Q: What does harmonic transition-state theory on optB88-vdW//rev-vdW-DF2 give for the reaction Ru(C2H5)Cp(CO)2* → Ru(CH3CH)Cp(CO)2* + H* on Ru(10-15) precovered with 8.9 O per nm² (surface cell area 1.69 nm²) (remark: the same calculation in rev-vdW-DF2 missed its lab check on clean surfaces' barriers; the layer has a lower arrangement that the search missed; the layer rearranges into a higher form than its reference, and a lower one may exist; the search may have missed a lower arrangement of the layer; any barrier to entering the layer is left out; may be too fast, as any rise to the separated fragments isn't counted)?
A: The log10 of the unblocked reaction probability per gas-surface encounter at 300 °C (no blocking by the layer) is 0.0.

Q: What does LDA + Kubo-Greenwood on PBEsol geometries give for randomly distributed Zr_Al substitutional defects in RuAl (Pm-3m) (mean over directions with stationary atoms, defect-to-lattice-site ratio 6.1:100, or 12% of the aluminum positions)?
A: The ρ0 is 25.4 μΩ·cm and the residual resistivity per unit defect concentration is 4.1 μΩ cm per % of sites.

Q: What does RPBE at r2SCAN's lattice give for the S_C–C_i pair in C (Fd-3m) (charge +2, C1 symmetry, local vibrational mode: the 3rd highest of 3 found about its light atoms, mostly of atoms other than the defect's C)?
A: The harmonic vibrational wavenumber is 1482 cm-1.

Task: estimate the ωB97X-D3(BJ) result for the activated complex through which RhCl3 and SiH2I2 exchange ligands in the gas phase to form RhCl2I and SiH2ClI (singlet PES).
Answer: magnitude of ν_imag 62 cm-1, d(Rh–I) of the additional bond between the reactants 2.71 Å, Mayer bond order of the extra rhodium–iodine bond connecting the two reactant fragments 0.53 and Hirshfeld partial charge summed over the first reactant's atoms -0.39 e